DFT results

Co6Zn2Sr12O25 (space group C2/m, No. 12) / PET-OMat corrected by r²SCAN+U, by classical dynamics / linear thermal expansivity α averaged over 300–1200 K in molecular dynamics with a DFT-corrected ML force field: 20.2 10⁻⁶/K